Calculated properties

Q: What does PBEsol ΔSCF on r²SCAN+rVV10 geometries give for an N atom (in C6H19GaN3; bonded to 2 C and Ga) of reacted Ga(NMe2)3 (turned into C6H19GaN3 (with H from the slab, on O)) on (101) face of alpha-cristobalite SiO₂ carrying 4.9 hydroxyls per square nanometre as single silanols (0.61 nm⁻² coverage) (remark: not checked against measurements; other products may be lower)?
A: The core-level N 1s binding-energy shift (relative to N bonded to 2 C and Ga in gaseous Ga(NMe2)3) is -0.02 eV.

Task: estimate the PBEsol ΔSCF on HSE06 geometries result for an N atom (bonded to 1 Si at 1.84 Å, 1 Al at 1.91 Å and 2 Ga at 1.98 to 2.06 Å; 5.1 Å from the defect's centre; 0.7 Å into the Al0.25Ga0.75N from the interface at the N face (000-1) of Al0.25Ga0.75N) at an N vacancy (charge +2; spin moment 1 μB; 1.8 Å into the amorphous Si3N4 from the interface at the N face (000-1) of Al0.25Ga0.75N) in a stack of slab of Al₀.₂₅Ga₀.₇₅N with Si₃N₄-covered polar faces (remark: atoms' shifts narrowly missed their lab check; one small model of the interface; the mean of any spin-split line; not converged with the cell's size).
Answer: N 1s BE shift (reference: mean line position inside defect-free Al₀.₂₅Ga₀.₇₅N) 1.14 eV

Task: estimate the HSE06 ΔSCF on r²SCAN geometries result for Sn on Hf's site next to interstitial N in monoclinic HfO2 [P21/c] (charge +3, atom: N with 3 O at 1.39 to 1.43 Å, 1 Sn at 2.29 Å and 2 Hf at 2.81 to 2.85 Å, part of the defect) (remark: such values missed their lab check).
Answer: N 1s XPS chemical shift vs. N on the O site (q = -1) 9.97 eV

Task: estimate the RPBE ΔSCF on r²SCAN+rVV10 geometries result for an N atom (bonded to C and N, and to 2 Mo of the surface) of intact adsorbed benzotriazole on bare Mo(110) (coverage 0.89 per nm²) (remark: not checked against measurements).
Answer: core-level N 1s binding-energy shift (relative to N bonded to N and C in gaseous benzotriazole, after adding the adsorbate-free surface's work function) -1.18 eV

Q: What does HSE06 ΔSCF on r²SCAN geometries give for C on N's site next to Ti on Si's site in β-Si3N4 [P63/m] (charge -1, on the N site with 3 Si at 1.73 to 1.74 Å, atom: N with 2 Si at 1.68 to 1.69 Å and 1 Ti at 1.91 Å, 1.9 Å from the defect) (remark: such values missed their lab check)?
A: The N 1s XPS chemical shift vs. the equivalent site in the defect-free crystal is -1.42 eV and the ΔEB(N 1s) relative to the perfect-crystal N site average is -1.72 eV.

Q: What does RPBE ΔSCF on r²SCAN+rVV10 geometries give for an N atom (bonded to 2 C and Hf, and to Cu of the surface; one of 3 alike) of intact adsorbed HfCp(NMe2)3 on clean (111) surface of copper (0.67 nm⁻² coverage) (remark: not checked against measurements)?
A: The work-function-corrected N 1s BE shift (adsorbate-free surface Φ added) relative to N coordinated to 2 C and one Hf in tris(dimethylamino)cyclopentadienylhafnium vapor is 0.53 eV.

Q: What does r²SCAN ΔSCF on r²SCAN+rVV10 geometries give for an N atom (in H4NSi3; bonded to 3 Si, and to 2 Ru of the surface) of reacted trisilylamine (split into H4NSi3 (on O and Ru) and 5 × H (on Ru)) on (0001) face of ruthenium with 25% of its hcp hollows filled by oxygen in a 2×2 superstructure (0.99 nm⁻² coverage) (remark: not checked against measurements; other products may be lower)?
A: The N 1s chemical shift from nitrogen bonded to 3 Si in the free SiH₃(NSi₂H₆) molecule, vacuum-referenced by adding the adsorbate-free surface's work function is -1.36 eV, the initial-state contribution to ΔCEBE(N 1s) w.r.t. N bonded to 3 Si in an isolated SiH₃(NSi₂H₆) molecule, with the work function φ of the adsorbate-free slab added is 2.07 eV and the screening contribution to the N 1s binding energy shift with respect to N bound to 3 Si in gaseous SiH₃(NSi₂H₆), with the work function of the adsorbate-free surface added is -3.43 eV.

Q: What does PBEsol ΔSCF on HSE06 geometries give for an N atom (bonded to 3 Si at 1.68 to 1.71 Å; 3.6 Å into the amorphous Si3N4 from the interface at the N face (000-1) of GaN) in a stack of slab of GaN with Si₃N₄-covered polar faces (remark: atoms' shifts narrowly missed their lab check; one small model of the interface; includes this model's interface dipole)?
A: The N 1s core-level shift with respect to the mean binding energy in the GaN interior is -0.21 eV, the initial-state contribution to the N 1s core-level shift relative to the mean line inside the GaN is -1.18 eV and the final-state contribution to the N 1s core-level shift relative to the mean line inside the GaN is 0.97 eV.

Task: estimate the r²SCAN ΔSCF on r²SCAN+rVV10 geometries result for an N atom (bonded to 2 H and N, and to Si of the surface) of intact adsorbed N2H4 on clean NiSi(010) surface (indexed in Pnma with b as the shortest axis) (0.89 nm⁻² coverage) (remark: not checked against measurements; the thin slab distorts; the surface is metastable, as it has a lower form; at best metastable, as a reacted form is lower).
Answer: chemical shift of the nitrogen 1s binding energy relative to N with 2 H and one N as neighbours in N₂H₄ vapour after adding the work function of the surface without adsorbate 0.29 eV, initial-state component of the N 1s binding-energy shift with respect to N bonded to 2 H and another N in the free N₂H₄ molecule (vacuum-referenced by adding the adsorbate-free surface's work function) 3.72 eV and core-hole relaxation part of the work-function-corrected ΔEB(N 1s) w.r.t. N attached to 2 H and N in gas-phase N₂H₄ (adsorbate-free surface's φ added) -3.43 eV

Q: What does RPBE ΔSCF on r²SCAN+rVV10 geometries give for an N atom (in C10H28N5Ta; bonded to 2 C and Ta; N-C 1.45 to 1.46 Å, N-Ta 2.01 Å; one of 3 alike) of reacted Ta(NMe2)5 (split into C10H28N5Ta (on Ir and O) and 2 × H (on Ir)) on Ir(111), with a quarter layer of O in fcc hollows (2×2) (coverage 0.98 per nm²) (remark: not checked against measurements; other products may be lower)?
A: The N 1s binding energy shift relative to the average over inequivalent N atoms bonded to 2 C and Ta in gas-phase Ta(NMe2)5, with the work function of the adsorbate-free surface added is 0.49 eV.

Task: estimate the r²SCAN ΔSCF result for the hydrogen interstitial adjacent to antisite nitrogen on the oxygen sublattice in sinoite (Si₂N₂O) (charge 0, atom: N with 1 H at 1.02 Å and 2 Si at 1.71 Å, part of the defect) (remark: such values missed their lab check).
Answer: EB(N 1s) − EB(N 1s, perfect crystal) 0.10 eV, initial-state N 1s binding-energy shift with respect to the pristine crystal -0.10 eV and ΔEB(N 1s) due to final-state effects (vs. the pristine host) 0.20 eV

Q: What does r²SCAN ΔSCF on r²SCAN+rVV10 geometries give for an N atom (in C8H27MoN4; bonded to 2 C and Mo) of reacted Mo(NMe2)4 (turned into C8H27MoN4 (with H3 from the slab, on O)) on TiN(111) covered by 2/3 ML O + 1/3 ML OH, both on the N sites that continue the bulk lattice (1.08 nm⁻² coverage) (remark: not checked against measurements; an idealized termination; other products may be lower; the hole is probably overscreened in this small cell; a charge-transfer final state, so the main line may lie higher)?
A: The core-level N 1s binding-energy shift (relative to N bonded to 2 C and Mo in gaseous Mo(NMe2)4, after adding the adsorbate-free surface's work function) is -0.87 eV and the final-state (screening) part of the N 1s shift (relative to N bonded to 2 C and Mo in gaseous Mo(NMe2)4, after adding the adsorbate-free surface's work function) is -2.00 eV.

Q: What does PBEsol ΔSCF on r²SCAN+rVV10 geometries give for an N atom (bonded to 2 C and Ta; N-C 1.45 Å, N-Ta 2.06 Å; one of 4 alike) of intact adsorbed Ta(NMe2)5 on Si(100)-(2×1), with one OH and one H on each dimer, and every OH on the same side of the row (coverage 0.85 per nm²) (remark: not checked against measurements)?
A: The core-level N 1s binding-energy shift (relative to N bonded to 2 C and Ta in gaseous Ta(NMe2)5, 1.44, 1.45 and 2.03 Å from its heavy neighbours) is -0.80 eV.

Q: What does HSE06 ΔSCF on r²SCAN geometries give for antisite nitrogen on the aluminum sublattice in AlN (charge 0, atom: N with 3 Al at 1.80 to 1.81 Å, 3.1 Å from the defect) (remark: such values missed their lab check)?
A: The EB(N 1s) − EB(N 1s, perfect crystal) is -1.73 eV.

Q: What does HSE06 ΔSCF on r²SCAN geometries give for a nitrogen vacancy adjacent to a boron-for-gallium substitution in GaN (charge +3, atom: N with 1 B at 1.52 Å and 3 Ga at 2.03 to 2.06 Å, 1.5 Å from the defect) (remark: such values missed their lab check)?
A: The EB(N 1s) − EB(N 1s, perfect crystal) is 1.60 eV.

Q: What does RPBE ΔSCF on r²SCAN+rVV10 geometries give for an N atom (bonded to H, and to 2 Al and Ni of the surface) of intact adsorbed NH on clean NiAl(110) slab (1.08 nm⁻² coverage) (remark: not checked against measurements)?
A: The N 1s chemical shift from nitrogen bonded to 3 H in the free NH₃ molecule, vacuum-referenced by adding the adsorbate-free surface's work function is -4.06 eV.

Q: What does r²SCAN ΔSCF on r²SCAN+rVV10 geometries give for an N atom (bonded to 2 C and Zr; accepting an H bond from O; one of 4 alike) of intact adsorbed Zr(NEtMe)4 on hydroxylated α-Al2O3(0001), with 15.3 bridging OH per nm² (coverage 0.73 per nm²) (remark: not checked against measurements)?
A: The N 1s binding energy shift relative to N bonded to 2 C and Zr in gas-phase TEMAZ is -0.80 eV, the initial-state part of the N 1s shift (relative to N bonded to 2 C and Zr in gaseous Zr(NEtMe)4) is -0.08 eV and the final-state (screening) part of the N 1s shift (relative to N bonded to 2 C and Zr in gaseous Zr(NEtMe)4) is -0.72 eV.

Q: What does r²SCAN ΔSCF give for a nitrogen-for-oxygen substitution adjacent to an aluminum-for-zinc substitution in ZnGaInO₄ [P2/m] (Ga and Zn ordered in rows, charge 0, on the O site with 2 Ga at 1.89 to 1.90 Å and 2 Zn at 1.99 to 2.34 Å, atom: N with 2 Ga at 1.89 Å, 1 Zn at 1.95 Å and 1 Al at 1.99 Å, part of the defect) (remark: such values missed their lab check)?
A: The N 1s XPS chemical shift vs. N on the O site (q = -1) is 0.76 eV, the initial-state N 1s binding-energy shift with respect to the N_O defect with charge -1 is 0.60 eV and the final-state screening term in ΔEB(N 1s) relative to N_O(q = -1) is 0.16 eV.

Q: What does r²SCAN ΔSCF on HSE06 geometries give for an N atom (bonded to 4 Ga at 1.94 to 2.05 Å; 2.0 Å from the defect's centre; 1.2 Å into the GaN from the interface at the Ga face (0001) of GaN) at a Ga dangling bond (backed by three N) (charge 0; spin moment 1 μB; 0.6 Å into the GaN from the interface at the Ga face (0001) of GaN) in a stack of slab of GaN with SiO₂-covered polar faces (remark: atoms' shifts narrowly missed their lab check; one small model of the interface; the mean of any spin-split line)?
A: The N 1s BE shift (reference: mean line position inside defect-free GaN) is 0.10 eV.

Task: estimate the HSE06 ΔSCF on r²SCAN geometries result for the nitrogen interstitial adjacent to a nitrogen-for-carbon substitution in 4H-SiC (4H polytype, charge 0, on the C site with 4 Si at 1.88 to 1.90 Å, atom: N with 1 N at 1.41 Å and 2 Si at 1.71 Å, part of the defect) (remark: such values missed their lab check).
Answer: N 1s XPS chemical shift vs. N on the C site (q = +1) -1.58 eV

Task: estimate the HSE06 ΔSCF on r²SCAN geometries result for the hydrogen interstitial adjacent to a nitrogen-for-oxygen substitution in bixbyite In₂O₃ (charge 0, atom: N with 1 H at 1.03 Å, 4 In at 2.16 to 2.49 Å and 1 O at 2.79 Å, part of the defect) (remark: such values missed their lab check).
Answer: N 1s XPS chemical shift vs. N on the O site (q = -1) 1.55 eV

Task: estimate the RPBE ΔSCF on r²SCAN+rVV10 geometries result for an N atom (bonded to 2 H and C, and to W of the surface) of intact adsorbed aniline on bare W(110) (coverage 0.88 per nm²) (remark: not checked against measurements).
Answer: core-level N 1s binding-energy shift (relative to N bonded to 2 H and C in gaseous aniline, after adding the adsorbate-free surface's work function) 0.00 eV

Task: estimate the PBEsol ΔSCF on HSE06 geometries result for an N atom (bonded to 1 H at 1.00 Å and 3 Ga at 1.95 to 1.96 Å; bonded to the added H; 1.2 Å into the GaN from the interface at the N face (000-1) of GaN) at interstitial H (charge +1; 0.2 Å into the GaN from the interface at the N face (000-1) of GaN) in a stack of Al₀.₂₅Ga₀.₇₅N grown pseudomorphically on GaN(0001) (remark: atoms' shifts narrowly missed their lab check; one small model of the interface; the alloy is an ordered stand-in).
Answer: defect-induced shift in the N 1s binding energy of the same atom 1.09 eV, initial-state part of the defect-induced N 1s BE shift (same atom, with vs. without the defect) 0.71 eV and final-state contribution to the N 1s core-level shift relative to the same atom without the defect 0.38 eV